Calculated properties

Within r²SCAN, Pt₂CoMo (Pmma, orthorhombic) (remark: the magnetic order is undecided) is found to have a max. atomic moment of 2.24 μ_B, a magnetisation μ_0M of 0.49 T, a magnitude of the spin polarisation of the Fermi-level density of states of 17 % and a lowest energy among non-FM spin configurations, referenced to FM of 3 meV per magnetic atom.

Within r²SCAN+rVV10, RbBC₇ (P6̄m2, hexagonal) is found to have a magnetic moment per atom of 0.00 Bohr magnetons per atom.

Co₂GeO₄ (I4̄2d, tetragonal) was studied in r²SCAN, where its bulk modulus K equals 113 GPa. In experiments on Co2GeO4 (Fd-3m), the bulk modulus is 192 GPa.

Ag2Pd3S4 (P21/c) was studied in r²SCAN, where its formation energy equals -0.33 eV per atom.

Within r²SCAN+rVV10, Cd₂PCl (P4̄m2, tetragonal) is found to have a crystallographic density D_x of 4.52 g/cm³, a formation energy with respect to competing phases of 55 meV/atom and an E_coh of 2.45 eV per atom.

PtBaS₃ (Pnma, orthorhombic) was studied in r²SCAN, where its magnetic moment per atom equals 0.00 Bohr magnetons per atom.

Within r²SCAN, TlCsO₂ (Fdd2, orthorhombic) is found to have a formation energy of -1.08 eV per atom.

OsPb₂O₄ (P4₂/mbc, tetragonal) was studied in r²SCAN, where its magnetic moment per atom equals 0.00 Bohr magnetons per atom.

CrNbO5 (P-1) was studied in r²SCAN+U+rVV10, where its formation energy equals -2.28 eV per atom.

SnCuMn (F4̄3m, cubic) was studied in r²SCAN, where its magnetic moment per atom equals 1.37 Bohr magnetons per atom.

RuIn₂O₆ (P2₁2₁2, orthorhombic) was studied in r²SCAN, where its volume equals 12.2 Å³ per atom.

AlCaC₂ (C2/m, monoclinic) was studied in r²SCAN+rVV10, where its volume equals 13.7 Å³ per atom.

Within r²SCAN, RuCu₃O₄ (C2/m, monoclinic) (remark: the magnetic order is undecided) is found to have a magnetic moment per atom of 0.00 Bohr magnetons per atom.

Within r²SCAN+U, In₂CuO₄ (Imma, orthorhombic) is found to have a calculated smallest direct band-gap energy E_g,dir of 1.25 eV.

the NbAs(110) surface (I4₁md, tetragonal) was studied in r²SCAN, where its workfunction equals 3.97 eV.

TlLu₃C (Pm3̄m, cubic) was studied in r²SCAN, where its crystallographic density D_x equals 11.49 g/cm³, its E_coh equals 5.18 eV per atom and its total density of states (TDOS) at E_F equals 0.054 per eV per atom.